[r²SCAN+rVV10] CuCd2AlTe4 [I-42m, #121]: heat of formation = -0.44 eV/atom
[r²SCAN+rVV10] AgZn2InS4 [I-4, #82], neutral vacancy on the sulfur sublattice: vacancy-induced change in total magnetic moment = 0.00 Bohr magnetons